Task: estimate the rev-vdW-DF2 with spin-orbit coupling result for a 5-layer stack of MoS2 in AbA BaB CbC BaB AbA stacking (stacking sequence read from the bottom up, capital letters denote anions) (remark: not checked against measurements).
Answer: change in average atomic-site electrostatic potential from layer 1 to layer 2 (numbered from the bottom up) 10.3 mV, change in average atomic-site electrostatic potential from layer 2 to layer 3 (numbered from the bottom up) 62.3 mV, change in average atomic-site electrostatic potential from layer 3 to layer 4 (numbered from the bottom up) -62.3 mV and change in average atomic-site electrostatic potential from layer 4 to layer 5 (numbered from the bottom up) -10.3 mV

Task: estimate the rev-vdW-DF2 result for 5L WS2 (AbA BcB AbA BaB AbA) (stacking sequence read from the bottom up, capital letters denote anions) (remark: not checked against measurements).
Answer: change in average atomic-site electrostatic potential from layer 1 to layer 2 (numbered from the bottom up) -51.5 mV, change in average atomic-site electrostatic potential from layer 2 to layer 3 (numbered from the bottom up) 59.9 mV, change in average atomic-site electrostatic potential from layer 3 to layer 4 (numbered from the bottom up) -0.3 mV and change in average atomic-site electrostatic potential from layer 4 to layer 5 (numbered from the bottom up) -8.1 mV

Q: What does rev-vdW-DF2 with spin-orbit coupling give for a 4-layer MoSe2 van der Waals homostructure in AbA-CaC-AcA-CaC registry (stacking sequence read from the bottom up, capital letters denote anions) (remark: not checked against measurements)?
A: The change in average atomic-site electrostatic potential from layer 1 to layer 2 (numbered from the bottom up) is 61.5 mV, the change in average atomic-site electrostatic potential from layer 2 to layer 3 (numbered from the bottom up) is 0.6 mV and the change in average atomic-site electrostatic potential from layer 3 to layer 4 (numbered from the bottom up) is -9.5 mV.

Q: What does optB86b-vdW give for a 4-layer stack of BN in Ab Bc Ab Ba stacking (stacking sequence read from the bottom up, capital letters denote anions) (remark: not checked against measurements)?
A: The change in average atomic-site electrostatic potential from layer 1 to layer 2 (numbered from the bottom up) is 156.9 mV, the change in average atomic-site electrostatic potential from layer 2 to layer 3 (numbered from the bottom up) is -136.3 mV and the change in average atomic-site electrostatic potential from layer 3 to layer 4 (numbered from the bottom up) is -26.0 mV.

Q: What does rev-vdW-DF2 with spin-orbit coupling give for few-layer WSe2 (5 layers, stacking order AbA-BcB-AbA-BaB-AcA) (stacking sequence read from the bottom up, capital letters denote anions) (remark: not checked against measurements)?
A: The change in average atomic-site electrostatic potential from layer 1 to layer 2 (numbered from the bottom up) is -40.2 mV, the change in average atomic-site electrostatic potential from layer 2 to layer 3 (numbered from the bottom up) is 49.6 mV, the change in average atomic-site electrostatic potential from layer 3 to layer 4 (numbered from the bottom up) is -0.1 mV and the change in average atomic-site electrostatic potential from layer 4 to layer 5 (numbered from the bottom up) is -60.0 mV.

Task: estimate the optB86b-vdW result for a 3-layer stack of GaS in AbbA BaaB AbbA stacking (sites lettered from the bottom, anions in capitals) (remark: not checked against measurements).
Answer: change in average atomic-site electrostatic potential from layer 1 to layer 2 (numbered from the bottom up) 7.1 mV and change in average atomic-site electrostatic potential from layer 2 to layer 3 (numbered from the bottom up) -7.1 mV

Task: estimate the rev-vdW-DF2 with spin-orbit coupling result for a 3-layer stack of InSe in AbbA CaaC AbbA stacking (stacking sequence read from the bottom up, capital letters denote anions) (remark: not checked against measurements).
Answer: change in average atomic-site electrostatic potential from layer 1 to layer 2 (numbered from the bottom up) 29.5 mV and change in average atomic-site electrostatic potential from layer 2 to layer 3 (numbered from the bottom up) -29.5 mV

Task: estimate the DFT-LDA result for a 3-layer stack of GaSe in AbbA BaaB AbbA stacking (sites lettered from the bottom, anions in capitals) (remark: not checked against measurements).
Answer: change in average atomic-site electrostatic potential from layer 1 to layer 2 (numbered from the bottom up) 9.2 mV and change in average atomic-site electrostatic potential from layer 2 to layer 3 (numbered from the bottom up) -9.2 mV

Q: What does optB86b-vdW give for a 4-layer stack of H-MoTe2 in AbA BcB CaC BcB stacking (stacking sequence read from the bottom up, capital letters denote anions) (remark: not checked against measurements)?
A: The change in average atomic-site electrostatic potential from layer 1 to layer 2 (numbered from the bottom up) is -46.7 mV, the change in average atomic-site electrostatic potential from layer 2 to layer 3 (numbered from the bottom up) is -52.9 mV and the change in average atomic-site electrostatic potential from layer 3 to layer 4 (numbered from the bottom up) is 42.3 mV.